DFT results

With GGA-PBEsol, we obtain for NbNaKCl2Br4 (Cm, No. 8) (superlattice with 1/1 periodicity) a volume of 28 Å^3/atom.
Calculations on In2AlGaSe6 (R3m) (2 + 2 superlattice) with rev-vdW-DF2 yield an enthalpy of formation of -0.6 eV atom⁻¹.
With PBEsol+DMFT, we obtain for FeMoCoPt (P4/mmm) (2 + 2 superlattice) a highest long-lived on-site d-electron moment in the paramagnetic (PM) phase of 2.283 Bohr magnetons and a largest equal-time local magnetic moment of any d shell of 2.633 Bohr magnetons.
With TM, we obtain for Sc3Hf (P21/m) (remark: doubtful: the average over energy may be far from the value at the Fermi level itself, and can even change the other way) a N(E) within ~0.4 eV of EF of 1.481 states/eV per atom.
With GGA-PBEsol, we obtain for MgCaSrBa (Pmm2, No. 25) (superlattice with 3/3 periodicity) an average distance from Sr to its 13 nearest neighbors of 4.029 Å.
With r2SCAN+rVV10, we obtain for CuNiNa2As2 (P-6m2, No. 187) a N(E) within ~0.4 eV of EF of 0.578 states/eV per atom.
Calculations on Al2IrCoBe8 (P-4m2, No. 115) (superlattice with 2/2 periodicity) with PBEsol+DMFT yield a highest long-lived on-site d-electron moment in the paramagnetic (PM) phase of 0.000 Bohr magnetons and a largest equal-time local magnetic moment of any d shell of 1.298 Bohr magnetons.
With HSE, we obtain for monoclinic fergusonite NbLuO4 an enthalpy of formation of -3.3 eV atom⁻¹.
With optB88-vdW, we obtain for NbTi (Pmmn, No. 59) (remark: doubtful: it includes the strain energy of another functional's geometry) an enthalpy of formation of 0.0 eV atom⁻¹.
Calculations on IrSnPb (P4/nmm) (1 + 1 superlattice) with rSCAN yield a spectral reflectance at 589 nm of 58.37 %, a refractive index at 589 nm of 2.897, an extinction coefficient at 589 nm of 3.556, a refractive index at 193 nm of 1.319 and an extinction coefficient at 193 nm of 2.304.
Calculations on ordered Mg0.75Zn0.25Se0.25S0.25Te0.5 (Pm, No. 6) (superlattice with 2/2 periodicity) with r2SCANh yield a calculated VBM–CBM gap of 2.5 eV.
Calculations on Ga7MgSr2 (P-4m2, No. 115) with r²SCAN yield an enthalpy of formation of -0.5 eV atom⁻¹.
With r²SCAN, we obtain for PbInTi4 (C2/m, No. 12) (superlattice with 2/2 periodicity) a volume of 19 Å^3/atom.
Calculations on CuTa5 (P4/mmm, No. 123) with PET-OMAD-S (machine-learned potential) yield a volume of 17 Å^3/atom.
Calculations on GaTi2Sc2Ge (P4/nmm, No. 129) (superlattice with 2/2 periodicity) with AM05 yield a calculated VBM–CBM gap of 0.0 eV.
Calculations on RuCoFeGe (R-3m, No. 166) (superlattice with 2/2 periodicity) with GGA-PBEsol yield a bulk modulus B of 225 GPa.
Calculations on ordered ScHf2As0.5P0.5 (Amm2, No. 38) (superlattice with 1/1 periodicity) with DFT-LDA (remark: doubtful: it includes the strain energy of another functional's geometry) yield an enthalpy of formation of -0.7 eV atom⁻¹.
Calculations on PbSnZr6 (P-6m2, No. 187) (superlattice with 1/1 periodicity) with r²SCAN yield a volumetric mass density of 8.018 g/cm³, an avg. NN distance rNN of 3.161 Å, an a-axis length of 6.335 Å, a lattice constant c of 5.203 Å, an average distance from Sn to its 12 nearest neighbors of 3.171 Å and an average distance from Pb to its 12 nearest neighbors of 3.174 Å.
With optPBE-vdW, we obtain for CoRhPtW (Pma2, No. 28) (superlattice with 2/2 periodicity) a net magnetic moment μ of 0.2 μB/atom.
With HSE, we obtain for Ba2Mg2BiSbH2 (P4mm) (1 + 1 superlattice) a calculated VBM–CBM gap of 1.2 eV.
Experimentally, Ta2C (P-3m1) has a formation enthalpy of -202.92 kJ/mol (298 K). With GGA-PBEsol, we obtain for alpha-Ta2C (P-3m1, No. 164) an enthalpy of formation of -0.7 eV atom⁻¹.
Calculations on ordered In0.5Al0.5P0.5Sb0.5 (P-4m2, No. 115) with r²SCAN yield a volume of 27 Å^3/atom.
With r²SCAN, we obtain for Zr2Cu2SnSiP2 (P-4m2) a volume of 16 Å^3/atom.
With HSE, we obtain for RhPtCa2Si2 (P-4m2, No. 115) (superlattice with 1/1 periodicity) a calculated VBM–CBM gap of 0.0 eV.